Compound & Case & Functional & Remark & Vertical photoluminescence energy for hole capture at charge -1 [eV] & Vertical photoionisation energy for hole release from charge state 0 [eV] \\
\hline
m-zirconium oxide & Ir dopant on a Zr site, spin state with total moment 1 μB for defect charge 0 and 0 μB for defect charge -1 & HISS & the host also self-traps holes; such values missed their lab check & 2.21 & 3.99 \\